Crystal, Symmetry, Case, Functional, Remark, Result
Sc₅PdIn₄, "P4/mmm, no. 123", -, DFT-r2SCAN, -, mass per unit volume 6.098 g/cm^3; avg. NN distance r_NN 3.033 Å; lattice parameter a 3.275 Å; c lattice constant 20.07 Å; avg. NN distance at the In site (12 neighbors) 3.177 Å
VWIn, "P3m1, no. 156", -, MS-PBEl, -, volume 16 Å^3/atom
BiAlF6, R-3, -, DFT-PBEsol, doubtful: two programs disagree under PBEsol, extinction coefficient at 193 nm 0.829
HfCo₄Zn₂Ge, "P4/mmm, no. 123", using the HfRu₄Zn₂Ge cell parameters, MACE-MPA-0 (machine-learned potential), -, Hill-averaged shear modulus G_H 33.88 GPa; Hill-averaged Young's modulus 88.36 GPa; elastic constant C11 137.9 GPa; elastic constant C12 22.94 GPa; elastic constant C13 67.02 GPa; elastic constant C33 87.57 GPa